DFT results

Task: estimate the r2SCAN+U result for interstitial Co in CeMn2Ge4O12 in P4/nbm.
Answer: volume that one added Co atom takes up 13.6 Å³ and change of the cell's net moment with one Co atom added 1 μB